Computed values

* NiNa2O2 in C2/m, gold replacing nickel (Au_Ni), 1 in every 7 substituted: r2SCAN+rVV10 calculated widest gap near the Fermi level 0.895 eV, calculated gap between filled and empty levels 0.895 eV